Ga3Sc6Au2AgO15 [Cm, monoclinic] was studied in HSE06, where its calculated electronic band gap equals 3.16 eV.